compound	symmetry	case	method	remark	result
MgPdF6	#148	temperature: 300, mass of: Pd, mass: 24.3	Boltzmann equation in r2SCAN, with Pd's mass set to 24.3	-	mean lattice thermal conductivity at 300 K by the Boltzmann equation in r2SCAN, with one element's mass changed 9.41 W/(m K); lattice thermal conductivity in its best direction at 300 K by the Boltzmann equation in r2SCAN, with one element's mass changed 12.02 W/(m K); lattice thermal conductivity in its worst direction at 300 K by the Boltzmann equation in r2SCAN, with one element's mass changed 8.10 W/(m K); ratio of the best direction's lattice thermal conductivity to the worst's at 300 K by the Boltzmann equation in r2SCAN, with one element's mass changed 1.48; mean lattice thermal conductivity with one isotope of each element at 300 K by the Boltzmann equation in r2SCAN, with one element's mass changed 9.45 W/(m K); mean width of the phonons, as a share of their frequency, at 300 K by the Boltzmann equation in r2SCAN, with one element's mass changed 1.83 %
NaScCl4	#60	temperature: 300, grain: 20, mass of: Sc, mass: 300.0	Boltzmann equation in r2SCAN, with Sc's mass set to 300	-	mean lattice thermal conductivity at 300 K by the Boltzmann equation in r2SCAN, with one element's mass changed 0.64 W/(m K); lattice thermal conductivity in its best direction at 300 K by the Boltzmann equation in r2SCAN, with one element's mass changed 0.85 W/(m K); lattice thermal conductivity in its worst direction at 300 K by the Boltzmann equation in r2SCAN, with one element's mass changed 0.50 W/(m K); ratio of the best direction's lattice thermal conductivity to the worst's at 300 K by the Boltzmann equation in r2SCAN, with one element's mass changed 1.69; mean lattice thermal conductivity with one isotope of each element at 300 K by the Boltzmann equation in r2SCAN, with one element's mass changed 0.64 W/(m K); mean width of the phonons, as a share of their frequency, at 300 K by the Boltzmann equation in r2SCAN, with one element's mass changed 6.49 %
Y2PbTe	#141	temperature: 300, mass of: Pb, mass: 127.6	Boltzmann equation in r2SCAN+rVV10, with Pb's mass set to 127.6	without scattering by electrons; metallic, and in good metals electrons carry most of the heat; the lattice part leaves out scattering by electrons, so may be too high	mean lattice thermal conductivity at 300 K by the Boltzmann equation in r2SCAN, with one element's mass changed 20.12 W/(m K); lattice thermal conductivity in its best direction at 300 K by the Boltzmann equation in r2SCAN, with one element's mass changed 23.27 W/(m K); lattice thermal conductivity in its worst direction at 300 K by the Boltzmann equation in r2SCAN, with one element's mass changed 13.82 W/(m K); ratio of the best direction's lattice thermal conductivity to the worst's at 300 K by the Boltzmann equation in r2SCAN, with one element's mass changed 1.68; mean lattice thermal conductivity with one isotope of each element at 300 K by the Boltzmann equation in r2SCAN, with one element's mass changed 20.61 W/(m K); lattice thermal conductivity along a at 300 K by the Boltzmann equation in r2SCAN, with one element's mass changed 23.27 W/(m K)
MgHgTe2	R3m	temperature: 300, mass of: Mg, mass: 200.6	Boltzmann equation in r2SCAN+rVV10, with Mg's mass set to 200.6	-	mean lattice thermal conductivity at 300 K by the Boltzmann equation in r2SCAN, with one element's mass changed 1.50 W/(m K); lattice thermal conductivity in its best direction at 300 K by the Boltzmann equation in r2SCAN, with one element's mass changed 1.52 W/(m K); lattice thermal conductivity in its worst direction at 300 K by the Boltzmann equation in r2SCAN, with one element's mass changed 1.45 W/(m K); ratio of the best direction's lattice thermal conductivity to the worst's at 300 K by the Boltzmann equation in r2SCAN, with one element's mass changed 1.05; mean lattice thermal conductivity with one isotope of each element at 300 K by the Boltzmann equation in r2SCAN, with one element's mass changed 1.52 W/(m K); mean width of the phonons, as a share of their frequency, at 300 K by the Boltzmann equation in r2SCAN, with one element's mass changed 4.20 %
Hg2BeTe3	#36	temperature: 300, mass of: Te, mass: 32.1	Boltzmann equation in r2SCAN, with Te's mass set to 32.1	-	mean lattice thermal conductivity at 300 K by the Boltzmann equation in r2SCAN, with one element's mass changed 0.76 W/(m K); lattice thermal conductivity in its best direction at 300 K by the Boltzmann equation in r2SCAN, with one element's mass changed 0.97 W/(m K); lattice thermal conductivity in its worst direction at 300 K by the Boltzmann equation in r2SCAN, with one element's mass changed 0.62 W/(m K); ratio of the best direction's lattice thermal conductivity to the worst's at 300 K by the Boltzmann equation in r2SCAN, with one element's mass changed 1.57; mean lattice thermal conductivity with one isotope of each element at 300 K by the Boltzmann equation in r2SCAN, with one element's mass changed 0.76 W/(m K); mean width of the phonons, as a share of their frequency, at 300 K by the Boltzmann equation in r2SCAN, with one element's mass changed 4.70 %
antiperovskite Sr3BiN	-	temperature: 300, grain: 50, mass of: Sr, mass: 40.1	Boltzmann equation in r2SCAN, with Sr's mass set to 40.1	-	mean lattice thermal conductivity at 300 K by the Boltzmann equation in r2SCAN, with one element's mass changed 3.36 W/(m K); lattice thermal conductivity in its best direction at 300 K by the Boltzmann equation in r2SCAN, with one element's mass changed 3.36 W/(m K); lattice thermal conductivity in its worst direction at 300 K by the Boltzmann equation in r2SCAN, with one element's mass changed 3.36 W/(m K); ratio of the best direction's lattice thermal conductivity to the worst's at 300 K by the Boltzmann equation in r2SCAN, with one element's mass changed 1.00; mean lattice thermal conductivity with one isotope of each element at 300 K by the Boltzmann equation in r2SCAN, with one element's mass changed 3.36 W/(m K); mean width of the phonons, as a share of their frequency, at 300 K by the Boltzmann equation in r2SCAN, with one element's mass changed 3.19 %
Cu3PSe2S2	#5	temperature: 300, mass of: P, mass: 200.0	Boltzmann equation in r2SCAN, with P's mass set to 200	-	mean lattice thermal conductivity at 300 K by the Boltzmann equation in r2SCAN, with one element's mass changed 4.17 W/(m K); lattice thermal conductivity in its best direction at 300 K by the Boltzmann equation in r2SCAN, with one element's mass changed 4.60 W/(m K); lattice thermal conductivity in its worst direction at 300 K by the Boltzmann equation in r2SCAN, with one element's mass changed 3.86 W/(m K); ratio of the best direction's lattice thermal conductivity to the worst's at 300 K by the Boltzmann equation in r2SCAN, with one element's mass changed 1.19; mean lattice thermal conductivity with one isotope of each element at 300 K by the Boltzmann equation in r2SCAN, with one element's mass changed 4.18 W/(m K); mean width of the phonons, as a share of their frequency, at 300 K by the Boltzmann equation in r2SCAN, with one element's mass changed 4.24 %
NiAs-type magnesium selenide	#194	temperature: 300, mass of: Se, mass: 127.6	Boltzmann equation in r2SCAN+rVV10, with Se's mass set to 127.6	-	mean lattice thermal conductivity at 300 K by the Boltzmann equation in r2SCAN, with one element's mass changed 4.80 W/(m K); lattice thermal conductivity in its best direction at 300 K by the Boltzmann equation in r2SCAN, with one element's mass changed 5.78 W/(m K); lattice thermal conductivity in its worst direction at 300 K by the Boltzmann equation in r2SCAN, with one element's mass changed 4.31 W/(m K); ratio of the best direction's lattice thermal conductivity to the worst's at 300 K by the Boltzmann equation in r2SCAN, with one element's mass changed 1.34; mean lattice thermal conductivity with one isotope of each element at 300 K by the Boltzmann equation in r2SCAN, with one element's mass changed 4.95 W/(m K); mean width of the phonons, as a share of their frequency, at 300 K by the Boltzmann equation in r2SCAN, with one element's mass changed 3.56 %
Cu2MgSiTe4	I-42m	temperature: 300, mass of: Mg, mass: 9.0	Boltzmann equation in r2SCAN, with Mg's mass set to 9	-	mean lattice thermal conductivity at 300 K by the Boltzmann equation in r2SCAN, with one element's mass changed 5.92 W/(m K); lattice thermal conductivity in its best direction at 300 K by the Boltzmann equation in r2SCAN, with one element's mass changed 6.27 W/(m K); lattice thermal conductivity in its worst direction at 300 K by the Boltzmann equation in r2SCAN, with one element's mass changed 5.23 W/(m K); ratio of the best direction's lattice thermal conductivity to the worst's at 300 K by the Boltzmann equation in r2SCAN, with one element's mass changed 1.20; mean lattice thermal conductivity with one isotope of each element at 300 K by the Boltzmann equation in r2SCAN, with one element's mass changed 6.04 W/(m K); mean width of the phonons, as a share of their frequency, at 300 K by the Boltzmann equation in r2SCAN, with one element's mass changed 1.29 %
Sc2GeTe4	C2/m	temperature: 300, mass of: Ge, mass: 40.1	Boltzmann equation in r2SCAN+rVV10, with Ge's mass set to 40.1	-	mean lattice thermal conductivity at 300 K by the Boltzmann equation in r2SCAN, with one element's mass changed 1.66 W/(m K); lattice thermal conductivity in its best direction at 300 K by the Boltzmann equation in r2SCAN, with one element's mass changed 2.25 W/(m K); lattice thermal conductivity in its worst direction at 300 K by the Boltzmann equation in r2SCAN, with one element's mass changed 1.25 W/(m K); ratio of the best direction's lattice thermal conductivity to the worst's at 300 K by the Boltzmann equation in r2SCAN, with one element's mass changed 1.80; mean lattice thermal conductivity with one isotope of each element at 300 K by the Boltzmann equation in r2SCAN, with one element's mass changed 1.67 W/(m K); mean width of the phonons, as a share of their frequency, at 300 K by the Boltzmann equation in r2SCAN, with one element's mass changed 4.27 %
SrCaMgAs2	#36	temperature: 300, mass of: Sr, mass: 40.1	Boltzmann equation in r2SCAN+rVV10, with Sr's mass set to 40.1	-	mean lattice thermal conductivity at 300 K by the Boltzmann equation in r2SCAN, with one element's mass changed 3.10 W/(m K); lattice thermal conductivity in its best direction at 300 K by the Boltzmann equation in r2SCAN, with one element's mass changed 4.19 W/(m K); lattice thermal conductivity in its worst direction at 300 K by the Boltzmann equation in r2SCAN, with one element's mass changed 2.43 W/(m K); ratio of the best direction's lattice thermal conductivity to the worst's at 300 K by the Boltzmann equation in r2SCAN, with one element's mass changed 1.73; mean lattice thermal conductivity with one isotope of each element at 300 K by the Boltzmann equation in r2SCAN, with one element's mass changed 3.13 W/(m K); mean width of the phonons, as a share of their frequency, at 300 K by the Boltzmann equation in r2SCAN, with one element's mass changed 1.38 %